DFT results

With ωB97M-V//ωB97X-D3(BJ), we obtain for the gas-phase dissociative electron attachment e⁻ + Mo(iPrCp)H → Mo(iPrCp) + H⁻ (remark: not checked against measurements; a ground state's spin is unsure) a thermochemical threshold energy at 0 K of 2.44 eV.

With r2SCAN-D4//ωB97X-D3(BJ), we obtain for the gas-phase dissociative electron attachment e⁻ + Hf(OEt) → Hf + OEt⁻ (remark: not checked against measurements; an atom's spin-orbit lowering may be too small) a thermochemical threshold energy at 0 K of 3.61 eV.

With PBE0-D3(BJ)//ωB97X-D3(BJ), we obtain for the reaction MoOClBr(g) + e⁻ → MoClBr⁺(g) + O⁻(g) + e⁻ (remark: not checked against measurements) a thermochemical threshold energy at 0 K of 13.59 eV.

Calculations on the reaction CH₂OH(g) + e⁻ → HOCH⁺(g) + H⁻(g) + e⁻ (parent molecule: hydroxymethyl radical) with PBE0-D3(BJ)//ωB97X-D3(BJ) (remark: not checked against measurements) yield a thermochemical threshold energy at 0 K of 11.75 eV.

With PBE0-D3(BJ)//ωB97X-D3(BJ), we obtain for the gas-phase dissociative ionization e⁻ + Ta(NtBu)(NMe2)3 → Ta(NtBu)(NMe2)2⁺ + NMe2 + 2 e⁻ (remark: not checked against measurements) a thermochemical threshold energy at 0 K of 9.70 eV.

Calculations on the gas-phase dissociative electron attachment e⁻ + TiMeF3 → TiMeF2⁻ + F with B2GP-PLYP-D3(BJ)//ωB97X-D3(BJ) (remark: not checked against measurements; a ground state's spin is unsure) yield a thermochemical threshold energy at 0 K of 5.22 eV.

With PBE0-D3(BJ)//ωB97X-D3(BJ), we obtain for dissociative electron attachment to gas-phase BrCl yielding Cl⁻ and Br (remark: not checked against measurements) a thermochemical threshold energy at 0 K of -1.28 eV.

With CCSD(T)//ωB97X-D3(BJ), we obtain for the gas-phase dissociative electron attachment e⁻ + AlMe(OMe)2 → AlMe(OMe) + OCH3⁻ (remark: not checked against measurements) a thermochemical threshold energy at 0 K of 3.47 eV.

With ωB97M-V//ωB97X-D3(BJ), we obtain for the gas-phase dissociative ionization e⁻ + BCl2(OPh) → BCl2 + OPh⁺ + 2 e⁻ (remark: not checked against measurements) a thermochemical threshold energy at 0 K of 13.56 eV.

With ωB97M-V//ωB97X-D3(BJ), we obtain for the gas-phase ion-pair formation e⁻ + ZnCl(NEt2) → Zn(NEt2)⁺ + Cl⁻ + e⁻ (remark: not checked against measurements) a thermochemical threshold energy at 0 K of 8.20 eV.

Calculations on dissociative ionization of gaseous WF₄Cl into WF₃Cl + F⁺ + 2 e⁻ by electron impact with B2GP-PLYP-D3(BJ)//ωB97X-D3(BJ) (remark: not checked against measurements; a ground state's spin is unsure) yield a thermochemical threshold energy at 0 K of 22.21 eV.

With ωB97M-V//ωB97X-D3(BJ), we obtain for non-resonant production of the Rh⁺/Br⁻ ion pair by electron impact on gaseous RhBr (remark: not checked against measurements; an atom's spin-orbit lowering may be too small) a thermochemical threshold energy at 0 K of 7.08 eV.